Crystal & Space group & Case & experiment & Method & Remark & Result \\
\hline
HfNb5C4 & C2/m & compare: mixture & - & PBEsol & - & PBEsol equilibrium volume 13.08 Å³/atom; energy of formation ΔE$_f$ (GGA-PBEsol) -0.620 eV/atom \\
(311)-oriented Ti$_2$Ir$_6$B surface & Fm$\bar{3}$m & - & - & r2SCAN & - & WF 4.74 eV \\
LaSbO$_4$ (lanthanum orthoantimonate) & P2$_1$/c & (11$\bar{1}$) facet & - & r2SCAN+rVV10 & - & E$_{vac}$ − E$_{VBM}$ 6.61 eV \\
Hf$_5$Si$_3$N & P6$_3$/mcm & - & - & r2SCAN & - & calculated density 11.32 g/cm³; energy relative to competing phases -16 meV/atom; cohesive energy 6.77 eV/atom; density of states at the Fermi level 0.30 per eV per atom \\
NaCuO$_2$ (sodium cuprate(III)) & C2/m & (10$\bar{1}$) facet & - & r2SCAN & - & E$_{vac}$ − E$_{VBM}$ 5.58 eV \\
Co$_{14}$Pd$_2$Si$_{16}$B & P1 & spin polarisation off & - & r2SCAN & - & theoretical E$_g$ 0.00 eV \\
Cd$_2$ZnS$_3$ & Cc & - & - & a fit to the RPA's screening (on r2SCAN's bands) & - & screening parameter 1.25 Å⁻¹ \\
YTiPt6 & P4/mmm & - & - & r2SCAN & - & mean atomic volume 16.1 Å³/atom \\
C15 ZrMo$_2$ & - & - & bulk modulus = 200.4 GPa (C15 Laves, polycrystal, sample with 5% Mo, corrected for porosity, ultrasonic pulse-echo) & r2SCAN & - & bulk elastic modulus 196 GPa \\
cubic hafnium tungstate & - & - & - & r2SCAN+rVV10 & - & magnetization M 0.00 Bohr magnetons per atom \\
Cu$_7$Sb & P2$_1$/m & - & - & r2SCAN & - & calculated density 9.09 g/cm³; energy relative to competing phases 69 meV/atom; cohesive energy 3.66 eV/atom; density of states at the Fermi level 0.29 per eV per atom \\
KNd2NbO6 & P21/c & - & - & r2SCAN & 4f levels left out & theoretical E$_g$ 4.11 eV \\
Ga$_2$GeO$_5$ & Cmcm & temperature: 300, carriers: electrons, doping: 19 & - & r2SCAN's bands with HSE06's correction to the gap (with spin-orbit coupling) & - & theoretical band gap with SOC 4.57 eV \\
Ba4(CN2)N2 & Pnma & - & - & r2SCAN & - & bulk elastic modulus 40 GPa \\
MoCoPt$_2$ & P4/mmm & - & - & r2SCAN & - & mean atomic volume 14.3 Å³/atom \\
AgHg$_2$GaSe$_4$ & I$\bar{4}$2m & - & - & r2SCAN & - & enthalpy of formation -0.39 eV/atom \\
CaRu$_4$B$_4$ & I4$_1$/acd & - & - & r2SCAN & - & calculated density 7.81 g/cm³; energy relative to competing phases 44 meV/atom; cohesive energy 6.15 eV/atom; density of states at the Fermi level 0.74 per eV per atom \\
(211)-oriented Cu$_2$MgO$_4$ surface & I4$_1$/a & - & - & r2SCAN & - & WF 6.12 eV \\
(10$\bar{1}$1)-oriented ScMoSi surface & P$\bar{6}$2m & - & - & r2SCAN & - & surface energy γ 2.05 J m⁻² \\
Sn$_2$Te$_3$ & R$\bar{3}$m & - & - & r2SCAN+rVV10 & - & exfoliation energy per unit area 22.7 meV Å⁻²; E$_{exf}$ (no vdW term) 6.33 meV Å⁻² \\
AgCdAlTe3 & Cm & neutral Cd vacancy & - & r2SCAN+rVV10 & - & change in net spin moment caused by a single vacancy 0.00 Bohr magnetons \\
olivine-type Er$_2$ZnS$_4$ & - & - & - & r2SCAN+rVV10 & 4f levels left out & theoretical E$_g$ 2.70 eV \\
Rb$_4$PrBi(IO$_3$)$_{10}$ & C2 & - & - & r2SCAN & 4f levels left out & theoretical E$_g$ 3.58 eV \\
HfTe$_5$ (hafnium pentatelluride) & Cmcm & - & - & r2SCAN+D4 & - & interlayer slip barrier per unit area 2.78 meV Å⁻²; interlayer sliding barrier (at the harder gap if there are two) 2.78 meV Å⁻² \\
tetragonal spinel manganese orthotitanate & - & - & formation enthalpy = -2.5911 eV/atom (tetragonal, 298 K) & HSE06 & - & enthalpy of formation -2.52 eV/atom \\
Zr$_3$TlS & Cmcm & face: (0 1 0) & - & r2SCAN+rVV10 & - & surface energy of the most stable (010) termination 1.55 J m⁻² \\
(10$\bar{1}$2)-oriented Ta$_4$Ni$_3$ surface & P6/mmm & spin polarisation off & - & r2SCAN & - & surface energy γ 2.64 J m⁻² \\
Pm$_3$Si$_5$ & Fdd2 & - & - & r2SCAN & 4f moments left out & magnetization M 0.00 Bohr magnetons per atom \\
Hf$_4$SiC$_2$ & Cmcm & - & - & PBEsol & - & mean atomic volume 15.1 Å³/atom \\
(103)-oriented Ba$_2$Zn$_3$Ge$_5$ surface & P$\bar{4}$m2 & - & - & the study of adsorption in HSE06+D4 (starting from r2SCAN's structures) & on one of two sides that nearly tie & HSE06+D4 adsorption energy of hydrogen -0.28 eV \\
W3Ga2 & P4/mbm & - & - & r2SCAN & - & magnetization M 0.00 Bohr magnetons per atom \\
SrBi$_3$ & Pm$\bar{3}$m & - & - & PBEsol & - & mean atomic volume 31.0 Å³/atom \\